Calculated properties

According to LAK on r²SCAN geometries, a Ga atom (neighbours O at 1.83, 1.85, 1.93, 1.99 and 2.18 Å; nearest metal Zn at 2.94 Å; 4.87 Å from the defect) at an O vacancy holding one H (charge 0; as H on metal; the missing O was bonded to 3 Ga; nearest metals Ga at 1.9 Å, Ga at 2.0 Å, Ga at 2.4 Å, Zn at 2.9 Å and Zn at 3.4 Å) in non-crystalline Ga-Zn oxide of metal composition Ga:Zn = 1:1 (remark: a learned potential made the glass; it may ionize in a larger cell; this form is never the stable one in HSE06) has a site-projected s spin magnetisation (PAW sphere) of 0.004 electrons, a p contribution to the atom's net spin in its projector augmented-wave (PAW) sphere of 0.001 electrons and a local d spin magnetization in the PAW sphere of 0.000 electrons.

At the r2SCAN meta-GGA level, a Ga atom (with a share of the trapped electrons; neighbours O at 1.84, 1.84 and 1.89 Å; nearest metal In at 2.74 Å; 1.67 Å from the defect) at an O vacancy with one H 3.6 Å away (charge -1; as H on metal; the missing O was bonded to 3 In; the metals nearest to the vacant site are Ga at 1.7 Å, In at 1.7 Å, In at 2.3 Å, In at 3.1 Å and In at 3.1 Å) in amorphous indium gallium zinc oxide with an atomic ratio of In:Ga:Zn = 3:1:1 (remark: such values missed their lab check; a learned potential made the glass; it may ionize in a larger cell; metals trap two of the electrons, and in HSE06 such forms are almost never as stable as charge +1) shows a gallium-71 quadrupolar coupling C_Q of 10.2 MHz and a ηQ of 0.58.

According to rev-vdW-DF2, the decomposition of adsorbed Rh(hfac)(CO) to adsorbed Rh(CO) and adsorbed hexafluoroacetylacetonate on Rh(100) (hfac: hexafluoroacetylacetonate) (remark: this method puts whole depositions too far uphill) has a surface reaction energy ΔE, each adsorbate in its own cell of 0.32 eV.

At the HSE06 on r²SCAN geometries level, a Zn atom (bonded to 3 O and 1 H; to 3 O without the defect; 1.68 Å from the defect) at two interstitial H from a split H2 (charge 0; as one H on metal and a hydroxyl; the metals nearest to either H are Zn at 1.7 Å, Zn at 1.7 Å, Zn at 2.3 Å, Ga at 2.4 Å and Ga at 2.6 Å) in amorphous InGaZnO4 of low density (5.53 g/cm³) (remark: such values missed their lab check; a learned potential made the glass) shows a C_Q (e²qQ/h) of ⁶⁷Zn of -10.7 MHz.

At the TASK on r²SCAN geometries level, In2O3:Se (Ia-3, [Se] = 9.5×10²⁰ cm⁻³, 2.08% of O sites) (periodic array of neutral dopants, at the undoped r2SCAN lattice, no spin-orbit coupling) (remark: not checked against measurements) shows a computed mean energy of the Se p level in the gap above the valence band edge of 0.54 eV, a computed lower bound of the Se p defect band in the gap, referenced to the VB edge of 0.21 eV, a computed upper edge of the Se p gap level relative to the VBM of 0.80 eV, an electron occupancy of the Se p-derived defect level in the gap of 100 % and a share on Se of the Se p level in the gap of 28 %.

At the binary-encounter-Bethe (BEB) theory on Hartree-Fock orbitals with an ωB97M-V threshold level, gaseous BH2(OSiMe3) (name: (trimethylsiloxy)borane) (remark: this method missed its lab check) shows a maximum total electron ionization cross section σ_max of 15.2 Å².

At the r²SCAN+rVV10 level, Hf0.5Zr0.5O2:Ce (Pca2₁, Ce on 12.5% of cation sites) ((111) film at 0% biaxial strain, one quasi-random Hf14Zr14Ce4O64 cell, uniform polarization reversal with the polar and spacer layers swapping roles) shows a VTS per cation of 34.50 Å³ and a computed band gap (at the transition state) of 2.49 eV.

According to rev-vdW-DF2//r²SCAN+rVV10, the reaction Sr* + 2 F* + en(g) → Sr vacancy + SrF2(en)(g) (en = ethylenediamine) at a top Sr atom (originally bonded to 7 F) on SrF2(111) surface (1.29 nm² cell) (remark: not checked against measurements) has an energy of the overall reaction per atom removed of 4.87 eV.

According to r²SCAN molecular dynamics, one impact of a neutral 50 eV Ar atom on β-Si3N4(0001) with 6.0 NH2 and 6.0 NH per nm², after 6.0 exchanges per nm² of NH2 for Cl (incident along the normal, on a line that passes 0.08 Å from H 0.7 Å above the top and 0.49 Å from N 0.1 Å below the top, slab at 0 K, depths below the host's highest atom, negative above it) (remark: one trajectory, not a mean) has a PE gain (t = 0.8 fs) of -0.02 eV, a PE gain (t = 5 fs) of 0.04 eV, a PE gain (t = 9.2 fs) of 0.45 eV, a PE gain (t = 13.4 fs) of 1.73 eV, a PE gain (t = 17.6 fs) of 5.30 eV and a PE gain (t = 22.1 fs) of 11.97 eV.

At the GGA-PBEsol level, the band of the scissor of CH2 bonded to C and N (mixed with the antisymmetric deformation of CH3 bonded to C; one mode per cell) at the reacting site after the step O-H* + SiMe3(NEt2) → O-SiMe2(NEt2)* + CH4 on amorphous SiO2 with 4.1 OH/nm² (1.5 nm² cell) (remark: such values missed their lab check in r2SCAN+rVV10; one small patch, and a learned potential made the glass; the product may have lower forms) shows a ν̃_harm of 1415 cm-1.

According to TASK on r²SCAN geometries, cubic SrTiO3 (Pm-3m) doped with Si on 6.25% of the Ti sites (1.0×10²¹ cm⁻³) (periodic array of neutral dopants, at the undoped r2SCAN lattice, no spin-orbit coupling) (remark: not checked against measurements) has a ΔE of the lowest split CBM level (doped minus undoped) of 0.016 eV, a Bloch spectral weight of the lowest-lying level of the split CB edge of 85 %, a doping-induced shift of the second-lowest level of the split conduction band edge of 0.193 eV and a CB-edge spectral weight in the 2nd-lowest split level of 11 %.

At the PBEsol ΔSCF on r²SCAN+rVV10 geometries level, a C atom (bonded to 3 H and F) of intact adsorbed CH3F on amorphous HfO2 with 6.7 OH per nm² (coverage 0.84 per nm²) (remark: not checked against measurements; one small patch, and a learned potential made the glass; less sure, as electrons probably drifted into a level that the hole pulls down) shows a C 1s binding energy shift relative to C bonded to 3 H and F in gas-phase CH3F of -1.31 eV.

According to a mean-field microkinetic model on RPBE//rev-vdW-DF2 (worse than guessing on published processes), thermal ALD of Mo on Mo(110) from MoH2(EtCp)2, then NH3, then H2 (doses: 10 Pa for 2 s then 100 Pa for 10 s then 100 Pa for 10 s, with 5 s purges) (remark: this model missed its lab check; the precursor already loosens a ligand as it lands; the model has no sink for the precursor's carbon, so any that stays limits growth; unlimited, CVD-like growth from an endless supply of gas, with solid Mo2C favoured) has a net per-cycle Mo growth at 100 °C of 0.24 atoms/nm².

At the GGA-PBEsol level, adsorbed atomic I on the (111) surface of Cu in Fm-3m (unreconstructed, with the B step (close-packed, with a triangular microfacet), on the vicinal (332) surface with terraces 11.7 Å wide, one I per 7.6 Å of step, with I in the terrace's middle, in an fcc hollow, bonded to 3 Cu of the terrace) (remark: not checked against measurements) shows a ΔE vs. lowest-energy terrace site of 0.01 eV.

At the r2SCAN meta-GGA level, La diffusing interstitially in cubic Sc2O3 in Ia-3 (path: the lowest for long-range travel, charge +3) (remark: a rival form or path lies close; not checked against measurements) shows a lowest principal component of the activation elastic dipole tensor, transition state minus the orientation average of the ground state (positive if the crystal expands) of 2.4 eV, an intermediate principal component of the activation elastic dipole, saddle point minus orientation-averaged ground state (positive if it expands the crystal) of 8.7 eV and a largest principal value of the saddle-point elastic dipole tensor relative to the orientationally averaged ground-state dipole tensor (positive for lattice expansion) of 12.6 eV.

According to B3LYP-D4/C-PCM with no outer waters, [Ir(C3H4N2)(OH)(H2O)4]²⁺ in aqueous solution (octahedral, singlet, ligand bound by 1 ring N, protonated at ring N; ligand, in any protonation state: pyrazole) has a highest harmonic vibrational frequency of 3784 cm-1.